According to harmonic transition-state theory on optB88-vdW//rev-vdW-DF2, the reaction Ru(CH3C(O)CHC(CH2)O)* → Ru* + CH3C(O)CHC(CH2)O* on Al/Ru-terminated RuAl(110) (remark: the same calculation in rev-vdW-DF2 missed its lab check on barriers; the saddle has no imaginary mode on a rigid slab) has a log10(k1/s⁻¹), forward step, T = 200 °C of 6.5, a log10(k1/s⁻¹), forward step, T = 300 °C of 7.7, a log10(k1/s⁻¹), forward step, T = 400 °C of 8.5 and a log₁₀(k_−1/s⁻¹), reverse step, per site with θ = 1 for each reacting adsorbate, T = 300 °C of 9.5.
According to harmonic transition-state theory on RPBE//rev-vdW-DF2, the reaction ZrCpCl3* + AlI2* → ZrCpCl2* + AlClI2* on Al-terminated D023-ZrAl3(110) has a base-10 logarithm of the per-site forward rate constant in s⁻¹ at 200 °C and unit coverages of 7.3, a base-10 logarithm of the per-site forward rate constant in s⁻¹ at 300 °C and unit coverages of 8.1, a base-10 logarithm of the per-site forward rate constant in s⁻¹ at 400 °C and unit coverages of 8.7 and a log₁₀(k_−1/s⁻¹), reverse step, per site with θ = 1 for each reacting adsorbate, T = 300 °C of 3.9.
At the harmonic transition-state theory on rev-vdW-DF2 level, the splitting of surface-bound AlH(CH₃)₂ into surface-bound Al(CH₃)₂ and H on the Al/Sc-terminated (111) face of Al₃Sc already carrying 8.6 adsorbed bromine atoms per square nanometer (simulation cell of 1.16 nm² in the surface plane) (remark: this method missed its lab check on clean surfaces' barriers; the saddle has no imaginary mode on a rigid slab) shows a log10(k1/s⁻¹), forward step, T = 200 °C of 12.7, a log10(k1/s⁻¹), forward step, T = 300 °C of 12.6 and a log10(k1/s⁻¹), forward step, T = 400 °C of 12.6.
According to harmonic transition-state theory on optB88-vdW//rev-vdW-DF2, Si₃H₈* → SiH₃SiHSiH₃* + H* on the Si-terminated tetragonal MoSi₂(112) surface with 1.8 C₆H₆/nm² preadsorbed (simulation cell of 1.65 nm² in the surface plane) (remark: the same calculation in rev-vdW-DF2 missed its lab check on clean surfaces' barriers) has a log10(k1/s⁻¹), forward step, T = 200 °C of 4.2, a log10(k1/s⁻¹), forward step, T = 300 °C of 5.4, a log10(k1/s⁻¹), forward step, T = 400 °C of 6.3 and a log10 of the reactive sticking probability at 300 °C, assuming no blocking by the layer of -3.7.
At the harmonic transition-state theory on rev-vdW-DF2 level, the reaction CH3CO* → CH3C* + O* on Ir(100) (remark: this method missed its lab check on barriers) shows a log10(k1/s⁻¹), forward step, T = 200 °C of 7.4, a log10(k1/s⁻¹), forward step, T = 300 °C of 8.4, a log10(k1/s⁻¹), forward step, T = 400 °C of 9.1 and a log₁₀(k_−1/s⁻¹), reverse step, per site with θ = 1 for each reacting adsorbate, T = 300 °C of 6.2.
According to harmonic transition-state theory on RPBE//rev-vdW-DF2, SiH₄* + Cl* → SiH₃* + HCl* on NbSi₂(101̄2) (Si termination, precovered with 9.1 Cl per nm²) (simulation cell of 1.53 nm² in the surface plane) (remark: the surface itself rearranges; an adsorbed state may be short-lived; the layer rearranges into a higher form than its reference, and a lower one may exist; the layer has a lower arrangement that the search missed; the barrier may be too high, as the path starts above the reactants' lowest state; the search may have missed a lower arrangement of the layer; may include a further rebuilding of the surface) has a base-10 logarithm of the per-site forward rate constant in s⁻¹ at 200 °C and unit coverages of -27.9, a base-10 logarithm of the per-site forward rate constant in s⁻¹ at 300 °C and unit coverages of -21.2 and a base-10 logarithm of the per-site forward rate constant in s⁻¹ at 400 °C and unit coverages of -16.4.
At the harmonic transition-state theory on r²SCAN+rVV10//rev-vdW-DF2 level, the surface reaction WF₆* + Zn* ⟶ WF₅* + ZnF* on the W(110) slab (remark: the same calculation in rev-vdW-DF2 missed its lab check on barriers; an adsorbed state has a lower form, perhaps behind a barrier; only an estimate, as no saddle converged; further bonds break past the saddle) shows a base-10 logarithm of the per-site forward rate constant in s⁻¹ at 200 °C and unit coverages of 11.9, a base-10 logarithm of the per-site forward rate constant in s⁻¹ at 300 °C and unit coverages of 11.8 and a base-10 logarithm of the per-site forward rate constant in s⁻¹ at 400 °C and unit coverages of 11.8.
At the harmonic transition-state theory on rev-vdW-DF2 level, the reaction Ti(CH3CH(CH3)O)4* → Ti(CH3CH(CH3)O)3(CH3C(CH3)O)* + H* on Si/Ti-terminated C54-TiSi2(131) (axes a < b < c) (remark: this method missed its lab check on barriers) shows a log10(k1/s⁻¹), forward step, T = 200 °C of 1.1, a log10(k1/s⁻¹), forward step, T = 300 °C of 3.1, a log10(k1/s⁻¹), forward step, T = 400 °C of 4.6, a log₁₀(k_−1/s⁻¹), reverse step, per site with θ = 1 for each reacting adsorbate, T = 300 °C of 5.2 and a reactive sticking coefficient at 300 °C (log10) of 0.0.
At the harmonic transition-state theory on r²SCAN+rVV10//rev-vdW-DF2 level, the reaction Cu(Cp)* → Cu* + (Cp)* on Al/Cu-terminated η2-CuAl(001) (axes b < c < a) (remark: the same calculation in rev-vdW-DF2 missed its lab check on barriers) shows a log10(k1/s⁻¹), forward step, T = 200 °C of 4.2, a log10(k1/s⁻¹), forward step, T = 300 °C of 5.5, a log10(k1/s⁻¹), forward step, T = 400 °C of 6.5 and a log₁₀(k_−1/s⁻¹), reverse step, per site with θ = 1 for each reacting adsorbate, T = 300 °C of 9.9.
At the harmonic transition-state theory on r²SCAN+rVV10//rev-vdW-DF2 level, the reaction AlH3(N(CH3)3)* → AlH2(N(CH3)3)* + H* on Al-terminated Al3Ta(110) precovered with 7.2 Cl per nm² (simulation cell of 1.4 nm² in the surface plane) (remark: the same calculation in rev-vdW-DF2 missed its lab check on clean surfaces' barriers; the surface itself rearranges; an adsorbed state may be short-lived; the layer has a lower arrangement that the search missed; may include a further rebuilding of the surface; may be too fast, as any rise to the separated fragments isn't counted) shows a log10(k1/s⁻¹), forward step, T = 200 °C of 11.1, a log10(k1/s⁻¹), forward step, T = 300 °C of 11.4 and a log10(k1/s⁻¹), forward step, T = 400 °C of 11.6.
At the harmonic transition-state theory on r²SCAN+rVV10//rev-vdW-DF2 level, the reaction Al(hfac)(CH3)2* → Al(CH3)2* + hfac* on Cu(111) (hfac: hexafluoroacetylacetonate) (remark: the same calculation in rev-vdW-DF2 missed its lab check on barriers; only an estimate, as no saddle converged) shows a log10(k1/s⁻¹), forward step, T = 200 °C of 2.6, a log10(k1/s⁻¹), forward step, T = 300 °C of 4.3, a log10(k1/s⁻¹), forward step, T = 400 °C of 5.5, a log₁₀(k_−1/s⁻¹), reverse step, per site with θ = 1 for each reacting adsorbate, T = 300 °C of 11.0 and a reactive sticking coefficient at 300 °C (log10) of -6.3.
At the harmonic transition-state theory on r²SCAN+rVV10//rev-vdW-DF2 level, the surface reaction Si₂H₆(ads) + F(ads) → SiH₃SiH₂(ads) + HF(ads) on Mo(110) bearing 7.1 preadsorbed F per nm² (simulation cell of 1.12 nm² in the surface plane) (remark: the same calculation in rev-vdW-DF2 missed its lab check on clean surfaces' barriers; the layer rearranges into a higher form than its reference, and a lower one may exist; an adsorbate has partly split; an adsorbed state may be short-lived; it may split as it lands; the barrier may be far too high, as the path may not begin at the reactant's lowest pose) shows a base-10 logarithm of the per-site forward rate constant in s⁻¹ at 200 °C and unit coverages of -18.7, a base-10 logarithm of the per-site forward rate constant in s⁻¹ at 300 °C and unit coverages of -13.1 and a base-10 logarithm of the per-site forward rate constant in s⁻¹ at 400 °C and unit coverages of -9.1.
At the harmonic transition-state theory on RPBE//rev-vdW-DF2 level, the dissociation of adsorbed CH₃C(CH₂)N into adsorbed CH₃CN and CH₂ on Si-terminated CoSi₂(111) with 5.4 preadsorbed N atoms per nm² (simulation cell of 1.12 nm² in the surface plane) (remark: the surface itself rearranges; the layer has a lower arrangement that the search missed; the barrier may be too high, as the path starts above the reactants' lowest state; may include a further rebuilding of the surface; the layer is metastable) shows a log10(k1/s⁻¹), forward step, T = 200 °C of -12.1, a log10(k1/s⁻¹), forward step, T = 300 °C of -7.7 and a log10(k1/s⁻¹), forward step, T = 400 °C of -4.6.
At the harmonic transition-state theory on r²SCAN+rVV10//rev-vdW-DF2 level, Rh(acac)(CO)₂(ads) → Rh(CH₃C(O)CHC(CH₂)O)(CO)₂(ads) + H(ads) on Rh(211) at a preadsorbed Al coverage of 5.6 nm⁻² (1.78 nm² cell, acac: acetylacetonate) (remark: the same calculation in rev-vdW-DF2 missed its lab check on clean surfaces' barriers; it may split as it lands; the slab's lower magnetic state isn't used; may be too fast, as any rise to the separated fragments isn't counted) shows a log10(k1/s⁻¹), forward step, T = 200 °C of 1.1, a log10(k1/s⁻¹), forward step, T = 300 °C of 3.1 and a log10(k1/s⁻¹), forward step, T = 400 °C of 4.5.
At the harmonic transition-state theory on r²SCAN+rVV10//rev-vdW-DF2 level, the bond scission of adsorbed Al(C₂H₅)₂F that gives Al(C₂H₅)F* and C₂H₅* on the Al-terminated (101̄1) surface of Ni₂Al₃ (remark: the same calculation in rev-vdW-DF2 missed its lab check on barriers) shows a log10(k1/s⁻¹), forward step, T = 200 °C of 9.5, a log10(k1/s⁻¹), forward step, T = 300 °C of 9.9, a log10(k1/s⁻¹), forward step, T = 400 °C of 10.2, a log₁₀(k_−1/s⁻¹), reverse step, per site with θ = 1 for each reacting adsorbate, T = 300 °C of 6.8 and a reactive sticking coefficient at 300 °C (log10) of 0.0.
According to harmonic transition-state theory on r²SCAN+rVV10//rev-vdW-DF2, the surface reaction CH₂CHNH₂_ads → CHCHNH₂_ads + H_ads on NiSi(010) terminated by both Ni and Si atoms (axis convention b < a < c) (remark: the same calculation in rev-vdW-DF2 missed its lab check on barriers) has a log10(k1/s⁻¹), forward step, T = 200 °C of -3.4, a log10(k1/s⁻¹), forward step, T = 300 °C of -0.5, a log10(k1/s⁻¹), forward step, T = 400 °C of 1.6, a log₁₀(k_−1/s⁻¹), reverse step, per site with θ = 1 for each reacting adsorbate, T = 300 °C of 2.8 and a reactive sticking coefficient at 300 °C (log10) of 0.0.
At the harmonic transition-state theory on optB88-vdW//rev-vdW-DF2 level, the elementary step Al(C₂H₅)I₂* → AlI₂* + C₂H₅* over Al/Cu-terminated CuAl₂(101) (θ phase) (remark: the same calculation in rev-vdW-DF2 missed its lab check on barriers) shows a log10(k1/s⁻¹), forward step, T = 200 °C of 5.2, a log10(k1/s⁻¹), forward step, T = 300 °C of 6.3, a log10(k1/s⁻¹), forward step, T = 400 °C of 7.1, a log₁₀(k_−1/s⁻¹), reverse step, per site with θ = 1 for each reacting adsorbate, T = 300 °C of 9.1 and a reactive sticking coefficient at 300 °C (log10) of 0.0.
According to harmonic transition-state theory on RPBE//rev-vdW-DF2, the breakup of surface-bound HfNF into an adsorbed HfN fragment and one fluorine adatom on the hafnium/nitrogen-terminated (100) face of HfN has a log10(k1/s⁻¹), forward step, T = 200 °C of 0.9, a log10(k1/s⁻¹), forward step, T = 300 °C of 2.9, a log10(k1/s⁻¹), forward step, T = 400 °C of 4.4 and a log₁₀(k_−1/s⁻¹), reverse step, per site with θ = 1 for each reacting adsorbate, T = 300 °C of 4.9.
According to harmonic transition-state theory on rev-vdW-DF2, the elementary step Ru(hfac)* + H* → Ru* + Hhfac* on the Ru(0001) surface (Hhfac: hexafluoroacetylacetone (enol), hfac: hexafluoroacetylacetonate) (remark: this method missed its lab check on barriers; the barrier may be far too high, as the path may not begin at the reactant's lowest pose; an earlier saddle may be higher) has a base-10 logarithm of the per-site forward rate constant in s⁻¹ at 200 °C and unit coverages of -1.1, a base-10 logarithm of the per-site forward rate constant in s⁻¹ at 300 °C and unit coverages of 1.5, a base-10 logarithm of the per-site forward rate constant in s⁻¹ at 400 °C and unit coverages of 3.4 and a log₁₀(k_−1/s⁻¹), reverse step, per site with θ = 1 for each reacting adsorbate, T = 300 °C of 5.2.
According to harmonic transition-state theory on rev-vdW-DF2, the reaction Ni(CO)₄* → Ni(CO)₃* + CO* on Si-terminated NiSi₂(111) precovered with 5.2 CH₃ per nm² (simulation cell of 1.15 nm² in the surface plane) (remark: this method missed its lab check on clean surfaces' barriers; may be too fast, as any rise to the separated fragments isn't counted) has a log10(k1/s⁻¹), forward step, T = 200 °C of 5.4, a log10(k1/s⁻¹), forward step, T = 300 °C of 6.3 and a log10(k1/s⁻¹), forward step, T = 400 °C of 6.9.
According to harmonic transition-state theory on r²SCAN+rVV10//rev-vdW-DF2, the surface reaction SiClF₃(a) → SiClF₂(a) + F(a) on the Si termination of HfSi(210) (unit cell axes b < c < a) (remark: the same calculation in rev-vdW-DF2 missed its lab check on barriers; DFT didn't follow the whole path) has a log10(k1/s⁻¹), forward step, T = 200 °C of 9.2, a log10(k1/s⁻¹), forward step, T = 300 °C of 9.7, a log10(k1/s⁻¹), forward step, T = 400 °C of 10.0, a log₁₀(k_−1/s⁻¹), reverse step, per site with θ = 1 for each reacting adsorbate, T = 300 °C of -0.8 and a reactive sticking coefficient at 300 °C (log10) of -1.8.
According to harmonic transition-state theory on RPBE//rev-vdW-DF2, the reaction NiCp(NO)* → Ni(Cp)* + NO* on Al/Ni-terminated NiAl(110) precovered with 12.8 Al per nm² (simulation cell of 0.94 nm² in the surface plane) (remark: the surface itself rearranges; may be too fast, as any rise to the separated fragments isn't counted) has a log10(k1/s⁻¹), forward step, T = 200 °C of 4.2, a log10(k1/s⁻¹), forward step, T = 300 °C of 5.6, a log10(k1/s⁻¹), forward step, T = 400 °C of 6.6 and a reactive sticking coefficient at 300 °C (log10) of 0.0.
According to harmonic transition-state theory on r²SCAN+rVV10//rev-vdW-DF2, the reaction Ti(HCl)CpNCl* → TiCpNCl* + HCl* on N/Ti-terminated TiN(100) (remark: the same calculation in rev-vdW-DF2 missed its lab check on barriers; no saddle was found on the path; a reactant or product has no intact minimum) has a log10(k1/s⁻¹), forward step, T = 200 °C of 10.6, a log10(k1/s⁻¹), forward step, T = 300 °C of 11.3 and a log10(k1/s⁻¹), forward step, T = 400 °C of 11.7.
At the harmonic transition-state theory on optB88-vdW//rev-vdW-DF2 level, the reaction N2O* → NO* + N* on Pt(111) (remark: the same calculation in rev-vdW-DF2 missed its lab check on barriers; an earlier saddle may be higher) shows a log10(k1/s⁻¹), forward step, T = 200 °C of 8.3, a log10(k1/s⁻¹), forward step, T = 300 °C of 8.8, a log10(k1/s⁻¹), forward step, T = 400 °C of 9.2, a log₁₀(k_−1/s⁻¹), reverse step, per site with θ = 1 for each reacting adsorbate, T = 300 °C of 2.3 and a reactive sticking coefficient at 300 °C (log10) of -4.4.